First-principles data

Cu1 In1 Pd4 (C2/m, No. 12)
functional: r²SCAN
electronic DOS in a window of about ±0.4 eV centered on the Fermi energy: 0.478 states/eV per atom

Cr8 W1 (I4/mmm, No. 139)
functional: r²SCAN
remark: doubtful: a missing or small moment may come from starting with too little spin, or none
formation energy: 0.29 eV/atom

LaRhPdGa2 (P4/nmm), neutral Pd-on-Rh antisite, 30-atom cell, from the pure elements
functional: LDA
remark: doubtful: it includes the strain energy of another functional's geometry
formation enthalpy: 0.05 eV

γ-Ge3N4 (Fd-3m, No. 227)
functional: r²SCAN
estimated Vickers hardness (empirical correlation): 27.19 GPa
speed of sound (longitudinal, polycrystalline): 8.646 km s⁻¹
polycrystalline transverse sound velocity: 5.246 km s⁻¹
Debye temperature from elastic constants: 802.9 K
experimental value: Vickers hardness 28 GPa (γ, spinel)

Nb1 Ni1 Si2 (P4/nmm, No. 129), (100) surface plane, 5.3 Å thick
functional: r²SCAN
E_vac − EF: 4.65 eV

Fe1 Ni6 Pd2 (C2/m, No. 12), (100) surface plane, 10.2 Å thick
functional: vdW-DF-cx
E_vac − EF: 4.14 eV

UB2O6 (C2/c), sheet, 1 layer
functional: MACE-MPA-0+D3(BJ) (machine-learned potential)
formation energy: -2.78 eV/atom

Al1 Au4 Mg1 Zn2 (R-3m, No. 166)
functional: PBEsol
remark: without LO-TO splitting
highest-frequency Γ mode without LO–TO splitting: 268 cm^-1

MnAu9Ag2 (P4/mmm), neutral Au-on-Ag antisite, 24-atom cell, from the pure elements
functional: PBEsol
remark: not the ground state
formation enthalpy: 0.17 eV

Al1 Sb1 (P4_2/mnm, No. 136), V_Al^0, supercell size: 32 atoms
functional: r²SCAN
mean outward relaxation of the nearest neighbours around the defect: -0.171 angstrom
largest displacement of a host atom: 0.231 angstrom

C6 Ta2 V3 W1 (C2/m, No. 12), v_Ta^0, relative to the pure elements, supercell of 24 atoms
functional: mBEEF
remark: doubtful: it includes the strain energy of another functional's geometry
formation enthalpy: 3.94 eV

Ag1 Al1 S1 Te1 (I2_12_12_1, No. 24)
functional: r²SCAN
hole effective mass (harmonic mean over directions): 0.538 mₑ

SnGeBi4Te8, Zr substituting for Bi (site 2 of 2) in a sheet, 1 in 8
functional: HSE06
substitution energy E_sub: -1.46 eV

Sc6C2PSe3 (P-1), neutral C vacancy, 36-atom cell
functional: PBEsol
electronic DOS in a window of about ±0.4 eV centered on the Fermi energy: 0.302 states/eV per atom

B4 H16 Li1 Y1 (P-42m, No. 111), F_i^0, supercell size: 44 atoms
functional: HSE06+D3(BJ)
calculated widest gap in the density of states around EF: 6.330 eV
calculated HOMO-LUMO gap: 0.404 eV
net spin magnetisation per cell: 1 μ_B
largest on-site spin moment: 0.055 μ_B

PtPd14Bi (Amm2), neutral Pt-on-Pd antisite (site 7 of 7), 32-atom cell, from the pure elements
functional: HSE06
remark: doubtful: it includes the strain energy of another functional's geometry
formation enthalpy: 0.08 eV

tetrataenite (NiFe), Nb_Ni, substitution level 1/16
functional: r²SCAN
remark: doubtful
net spin magnetisation per cell: 53.65 μ_B

HfZr2Zn3 (P4/mmm)
functional: PBEsol
electronic DOS in a window of about ±0.4 eV centered on the Fermi energy: 0.479 states/eV per atom

Co3 Ni1 Ru2 (P3m1, No. 156), (11-20) surface plane, 7.8 Å thick
functional: PET-OMat-S (machine-learned potential)
surface energy σ: 2.54 J m-2

Ge1 Sn1 (R3m, No. 160), V_Ge^0 (site 1 of 4), tin-rich, 32 atoms/cell
functional: rSCAN
remark: doubtful: it includes the strain energy of another functional's geometry
formation enthalpy: 1.88 eV

Ba1 Cu1 (R-3m, No. 166), O_i^0, barium-rich, 28 atoms/cell
functional: HSE06
remark: doubtful: it includes the strain energy of another functional's geometry
formation enthalpy: -4.41 eV

MgYNi2Ga2 (P-3m1), (10-10) surface, 7.2 Å film
functional: vdW-DF2
electronic DOS in a window of about ±0.2 eV centered on the Fermi energy: 0.581 states/eV per atom

Ag2 Pt3 (P-3m1, No. 164), Ir_Pt (next to 3 Ag and 9 Pt), substitution level 1/21
functional: r²SCAN+rVV10
electronic DOS in a window of about ±0.4 eV centered on the Fermi energy: 0.761 states/eV per atom

Al2 Ca1 Ga1, (001)-oriented film, approximately 11 Å thick, indexed in the ordered unit cell, with In on the outermost Al sites
functional: PBEsol
average nearest-neighbor distance: 2.707 angstrom
vertical height h between the lowest and highest atoms: 10.72 angstrom
nearest-neighbour distance from a substitution site to the rest of the slab: 2.778 angstrom